First-principles data

## Fm-3m Au(100) on P42/mnm CoF2(110)
r²SCAN+rVV10 with HSE06 band edges results
remark: this method failed a lab check: a barrier's change between two metals on one substrate
electron barrier height: 2.70 eV
hole barrier height: 2.26 eV

## cubic CuI (100)/zinc-blende ZnTe (100) heterointerface, lattice match 2
r²SCAN+rVV10 with dielectric-dependent hybrid r²SCAN band edges results
remark: not checked against measurements
valence band offset E_v(CuI) − E_v(ZnTe): 0.31 eV
conduction band offset E_c(CuI) − E_c(ZnTe): 0.94 eV

## In₀.₈₁₂₅Ga₀.₁₈₇₅P/GaAs₀.₆₂₅Sb₀.₃₇₅ (substrate: GaAs(001))
HSE06 + SOC results
conduction band offset E_c(GaAs₀.₆₂₅Sb₀.₃₇₅) − E_c(In₀.₈₁₂₅Ga₀.₁₈₇₅P): 0.187 eV
valence band offset E_v(In₀.₈₁₂₅Ga₀.₁₈₇₅P) − E_v(GaAs₀.₆₂₅Sb₀.₃₇₅): -0.893 eV
computed E_g(In₀.₈₁₂₅Ga₀.₁₈₇₅P): 1.564 eV
computed E_g(GaAs₀.₆₂₅Sb₀.₃₇₅): 0.859 eV

## amorphous Mg0.6Ti0.4O1.4 on GaN
dielectric-dependent PBE0 results
remark: a learned potential made the glass
computed gate dielectric bandgap: 5.850 eV